1. amorphous indium gallium zinc oxide with an atomic ratio of In:Ga:Zn = 1:2:1, Ga atom (neighbours O at 1.82, 1.83 and 1.87 Å; nearest metal Ga at 2.95 Å; 1.88 Å from the defect) at an O vacancy (charge +1; the missing O was bonded to 3 Ga; nearest metals Ga at 1.7 Å, Ga at 1.9 Å, Ga at 2.6 Å, Ga at 3.4 Å and Zn at 3.4 Å): HSE06 on r2SCAN geometries (remark: a learned potential made the glass; this form is never the stable one in HSE06) integrated s spin density within the atom's PAW sphere 0.054 electrons, p-projected spin density integrated over the atomic PAW sphere 0.079 electrons, d spin density integrated over the atom's PAW sphere 0.012 electrons
2. Ti substituting for Si at the coincidence interface of C54 TiSi2(001) with Si-terminated 3C-SiC(111), one antisite atom per 0.59 nm², matched at 3:7 surface cells, rotated by 10.7°, SiC strained by 1.6% and 1%, with a the shortest axis and c the longest: r2SCAN (remark: this method missed its lab check; an idealized interface, with no sites tried inside the SiC; includes a transfer of charge that parted faces wouldn't have) Rice–Wang ΔW per antisite atom segregated to the SiC fracture surface (negative if embrittling) 1.56 eV, change in the work of separation per unit area, antisite atom on the SiC fracture surface 0.42 J/m²
3. TiN(111), with a full layer of O in the places of the next N, after adsorbing 6.5 F per nm², 0.93 nm² cell: r2SCAN+rVV10 (remark: a rebuilt layer, which a real surface needn't reach; from a provisional projection) mean F-Ti ICOHP for added F bonded to 1 Ti -6.47 eV, mean ICOBI per F–Ti bond, added F with 1 Ti neighbors 0.98
4. Al vacancy on Al-terminated D023 Al3Zr(112), ideal cut, lowest-energy termination: r2SCAN (remark: this method missed its lab check on pure metals' adatoms; a lower path may exist; may include the magnetism of the slab's underside) migration barrier perpendicular to [1̄10] 1.37 eV, Arrhenius activation energy for diffusion (formation + migration) at right angles to [1̄10], stoichiometric material at 300 °C 2.64 eV
5. gas-phase reaction YCp2Cl → YCp2 + Cl: a collision-limit estimate on ωB97M(2)//PBE0-D3(BJ) (remark: not checked against measurements) log10 of an upper bound on the high-pressure rate constant in s⁻¹ at 200 °C -42.1, log10 of an upper bound on the high-pressure rate constant in s⁻¹ at 300 °C -31.8, log10 of an upper bound on the high-pressure rate constant in s⁻¹ at 400 °C -24.7
6. amorphous SiO2 with 4.1 OH per nm², bis(cyclopentadienyl)ruthenium adsorbed on a full inhibitor layer of trimethoxy(propyl)silane (bound by Si(nPr)(OMe)3 + H* → SiC5H13O2* + CH4O; 2.8 per nm²), less one molecule per cell,, 1.45 nm² cell, gas at 10 Pa: transition-state theory on r2SCAN+rVV10 (remark: not checked against measurements; one patch of a glass that a learned potential made; the slab has a lower form; with estimated vibrations) log10 θ_mol,eq (fractional, non-reactive) at 250 °C -6.2
7. amorphous HfO2 with 6.7 OH per nm², reaction O-H* + HfCl4 → O-HfCl3* + HCl at a full inhibitor layer of butylamine (bound by BuNH2 + OH* → C4H10N* + H2O; 4.2 per nm²), 1.19 nm² cell, gas at 10 Pa: transition-state theory on HSE06-D3(BJ)//r2SCAN+rVV10 (remark: not checked against measurements; from a constrained structure, not a true saddle; one patch of a glass that a learned potential made; the top may be a constrained point on the way into the layer; with estimated vibrations) common logarithm of the net per-site reaction rate in s⁻¹ at 150 °C, competition from other reactions ignored 3.2, common logarithm of the net per-site reaction rate in s⁻¹ at 250 °C, competition from other reactions ignored 2.4, common logarithm of the net per-site reaction rate in s⁻¹ at 350 °C, competition from other reactions ignored 1.8
8. cleavage of the NiCl₂–PH₃ bond in gas-phase NiCl₂(PH₃): r2SCAN-D4//ωB97X-D3(BJ) (remark: not checked against measurements) dissociation energy at 0 K 0.89 eV
9. Ga-Zn-O in the amorphous phase (Ga:Zn at. ratio 5:1), O vacancy (charge +1; the missing O was bonded to 3 Ga; nearest metals Ga at 1.9 Å, Ga at 2.1 Å, Ga at 2.2 Å, Zn at 2.9 Å and Ga at 3.0 Å): HSE06 (remark: not checked against measurements; a learned potential made the glass; it may ionize in a larger cell) relative energy referenced to the average of the two adjacent charge states (if positive, not stable at any Fermi level) 0.57 eV
10. Mo(322) surface (space group No. 229), unreconstructed, vicinal to (211): RPBE on rescaled PBEsol geometries (remark: not checked against measurements) surface energy per unit area 2.84 J/m² [experiment: Mo (bcc, Im-3m): mean surface energy = 2.2 J/m²]
11. MoP (space group No. 187), free-standing 0.8 nm thick (0001) film, 5 atomic layers, both faces Mo-terminated, with 5.5 F atoms/nm² adsorbed in an ordered layer on the top face, 300 K, current along [11-20]: PBEsol + non-self-consistent spin-orbit coupling on rescaled r2SCAN geometries (remark: not checked against measurements) ballistic conductance per unit width at E − E_F = -0.2 eV 8.09 G₀/nm, ballistic conductance per unit width at E − E_F = -0.1 eV 7.39 G₀/nm, ballistic conductance per unit width at E − E_F = +0.1 eV 5.66 G₀/nm, ballistic conductance per unit width at E − E_F = +0.2 eV 5.30 G₀/nm
12. hexafluorobutadiene adsorbed on bare Si(100), with buckled dimers (p(2×2)), coverage 0.85 per nm², intact: RPBE-D3//r2SCAN+rVV10 (remark: the same calculation in r2SCAN+rVV10 missed its lab check) adsorption energy E_ads (negative = exothermic) -2.34 eV
13. low-density amorphous InGaZnO₄ (5.53 g/cm³), Zn atom (neighbours O at 1.88, 1.89 and 1.95 Å; H at 1.82 Å; nearest metal Ga at 3.09 Å; 1.82 Å from the defect) at interstitial H (charge 0; as H on metal; nearest metals Zn at 1.7 Å, Zn at 1.8 Å, Ga at 3.1 Å, Zn at 3.4 Å and Ga at 3.6 Å): LAK on r2SCAN geometries (remark: a learned potential made the glass; the structure isn't a minimum in HSE06; the isotropic part lacks core polarization; this form is never the stable one in HSE06) isotropic ⁶⁷Zn hyperfine coupling constant -44.5 MHz, ⁶⁷Zn hyperfine principal value (smallest in magnitude) -33.3 MHz, zinc-67 principal hyperfine parameter A of intermediate magnitude -45.4 MHz, zinc-67 principal hyperfine parameter A of largest magnitude -54.8 MHz
14. WC-type WC (112̄3) twin boundary: RPBE (remark: not checked against measurements) work of separation, W_sep 4.23 J/m²
15. aluminum impurity at the CSL Σ5 (210)[001] symmetric tilt boundary in fcc copper, one solute atom per 0.86 nm²: PBEsol (remark: only its sign in r2SCAN was checked against measurements) free-surface minus interface segregation energy per solute atom (Rice-Wang, negative = embrittling), with the most stable site on either fracture surface 0.07 eV
16. wurtzite ZnO (space group No. 186), Ru_Zn, charge +1, spin 5/2, about C3v symmetry, nucleus: O with 4 Zn at 1.95 to 1.97 Å, 4.98 Å from the atom with the most spin, mean of 9 alike: r2SCAN on HSE06 geometries (remark: in a test radical the isotropic part was over 25% off the all-electron value) isotropic part of the ¹⁷O hyperfine tensor -0.76 MHz, uniaxial hyperfine constant b of the oxygen-17 nucleus (A∥ = a + 2b) -0.26 MHz
17. Ru(0001), with a quarter layer of O in hcp hollows (2×2), band of the antisymmetric Ru-O stretch of O bonded to three Ru (8 modes per cell), 1.0 nm² cell: rev-vdW-DF2 (remark: such values missed their lab check in r2SCAN+rVV10) mean harmonic wavenumber weighted by IR intensity 404 cm⁻¹
18. gas-phase dissociation IrCp(C2H4)⁻ → IrCp⁻ + C2H4: ωB97M-V//ωB97X-D3(BJ) (remark: not checked against measurements) ΔE of dissociation at 0 K 2.68 eV
19. ordered Hf₀.₅Zr₀.₅O₂ (space group No. 2), Cᵢ, an ordered alloy: HSE06 (remark: a further charge may be stable; a lower state may be missing; this method missed its lab check) most positive stable charge state 4 e, lowest stable charge state 0.00 e
20. gaseous ZrBr4, name: zirconium tetrabromide: ωB97M-V without VV10//ωB97X-D3(BJ) (remark: not checked against measurements) static isotropic electronic polarizability α_iso 19.0 Å³
21. aqueous-phase scission of the germanium–silicon bond in GeH(SiH₃)₂-SiH₃ (a molecular model for SiGe) by the HF₂⁻ ion, 3 further explicit waters, etchant at 1 mol/L, direct path with no adduct: ωB97M-V/C-PCM//B3LYP-D4 (remark: this method missed its lab check; the change with temperature is unreliable; ωB97M-V's barriers for Ge and SiGe are far above those from measured etch rates) log₁₀(k_TST/s⁻¹) per bond (80 °C, [etchant] = 1 M) -14.2
22. germanium–indium neutral-atom pair in isolation, lowest electronic state found, positive if the In end is positive: scalar-relativistic r2SCAN μ(R = 0.3 Å) -1.19 D, μ(R = 0.35 Å) -1.30 D, μ(R = 0.4 Å) -2.05 D, μ(R = 0.5 Å) -2.09 D, μ(R = 0.6 Å) -2.92 D, μ(R = 0.7 Å) -4.69 D
23. Cu₂O(100) model of the Cu native oxide, with 5.6 bridging OH sites per nm², reaction HfCl4 → HfCl3* + Cl* at a full inhibitor layer of ethanol (bound by EtOH + OH* → C2H5O* + H2O; 5.6 per nm²), less one molecule per cell,, 1.43 nm² cell, gas at 10 Pa: transition-state theory on HSE06-D3(BJ)//r2SCAN+rVV10 (remark: not checked against measurements; a higher saddle may lie on the way; a product has no bond to the surface, and might desorb; the product can fall back, so it assumes a further step that takes 1 s; with estimated vibrations) common logarithm of the net per-site reaction rate in s⁻¹ at 150 °C, competition from other reactions ignored 4.2, common logarithm of the net per-site reaction rate in s⁻¹ at 250 °C, competition from other reactions ignored 3.9, common logarithm of the net per-site reaction rate in s⁻¹ at 350 °C, competition from other reactions ignored 1.7
24. gaseous SeOF3, name: trifluorooxoselenium: ωB97X-D3(BJ) Se partial atomic charge (Hirshfeld) 0.72 e, O partial atomic charge (Hirshfeld) -0.28 e, min. signed Hirshfeld charge on one F atom -0.16 e, maximum Hirshfeld partial charge among the F atoms -0.12 e, Hirshfeld spin density on Se 0.34, Hirshfeld spin density on O 0.17